Calculations on BaCaLa2 (P4mm) with DFT-r2SCAN yield a plasma energy of 2.29 eV, a r.m.s. Fermi speed of 2.83 ×10⁵ m/s, a bulk resistivity × electron mean free path of 29.8 ×10⁻¹⁶ Ω m², a lowest plasma frequency ω_p of 1.11 eV, a highest plasma frequency ω_p in any direction of 2.70 eV and a ρλ product along the best axis of 22.1 ×10⁻¹⁶ Ω m².
With DFT-r2SCAN, we obtain for Mg4Au3Zn (P4/mmm) a plasma energy of 8.08 eV, a r.m.s. Fermi speed of 12.6 ×10⁵ m/s, a bulk resistivity × electron mean free path of 9.87 ×10⁻¹⁶ Ω m², a lowest plasma frequency ω_p of 7.85 eV, a highest plasma frequency ω_p in any direction of 8.20 eV and a ρλ product along the best axis of 9.59 ×10⁻¹⁶ Ω m².
With DFT-r2SCAN, we obtain for Ba12Pd7Sr (R-3, No. 148) a plasma energy of 1.24 eV, a r.m.s. Fermi speed of 2.58 ×10⁵ m/s, a bulk resistivity × electron mean free path of 92.5 ×10⁻¹⁶ Ω m², a lowest plasma frequency ω_p of 1.12 eV, a highest plasma frequency ω_p in any direction of 1.29 eV and a ρλ product along the best axis of 86.0 ×10⁻¹⁶ Ω m².
Calculations on Sc4AuAl3 (P4/mmm) with DFT-r2SCAN yield a plasma energy of 3.19 eV, a r.m.s. Fermi speed of 3.71 ×10⁵ m/s, a bulk resistivity × electron mean free path of 19.4 ×10⁻¹⁶ Ω m², a lowest plasma frequency ω_p of 2.37 eV, a highest plasma frequency ω_p in any direction of 3.53 eV and a ρλ product along the best axis of 16.0 ×10⁻¹⁶ Ω m².
With r2SCAN+rVV10, we obtain for AsIrLa4Te2 (P2/m, No. 10) a plasma energy of 1.97 eV, a r.m.s. Fermi speed of 2.89 ×10⁵ m/s, a bulk resistivity × electron mean free path of 38.9 ×10⁻¹⁶ Ω m², a lowest plasma frequency ω_p of 1.51 eV, a highest plasma frequency ω_p in any direction of 2.34 eV and a ρλ product along the best axis of 28.0 ×10⁻¹⁶ Ω m².
With DFT-r2SCAN, we obtain for Sc8Fe2In (Imm2) a plasma energy of 0.99 eV, a r.m.s. Fermi speed of 0.97 ×10⁵ m/s, a bulk resistivity × electron mean free path of 54.1 ×10⁻¹⁶ Ω m², a lowest plasma frequency ω_p of 0.66 eV, a highest plasma frequency ω_p in any direction of 1.17 eV and a ρλ product along the best axis of 43.4 ×10⁻¹⁶ Ω m².
Calculations on La2YCo (Pnma) with DFT-r2SCAN yield a plasma energy of 1.54 eV, a r.m.s. Fermi speed of 1.71 ×10⁵ m/s, a bulk resistivity × electron mean free path of 38.5 ×10⁻¹⁶ Ω m², a lowest plasma frequency ω_p of 1.50 eV, a highest plasma frequency ω_p in any direction of 1.64 eV and a ρλ product along the best axis of 35.0 ×10⁻¹⁶ Ω m².
Calculations on ordered Hf0.5ZrTi0.5Cu (P4mm, No. 99) with DFT-r2SCAN yield a plasma energy of 3.25 eV, a r.m.s. Fermi speed of 3.60 ×10⁵ m/s, a bulk resistivity × electron mean free path of 18.2 ×10⁻¹⁶ Ω m², a lowest plasma frequency ω_p of 2.63 eV, a highest plasma frequency ω_p in any direction of 3.53 eV and a ρλ product along the best axis of 15.3 ×10⁻¹⁶ Ω m².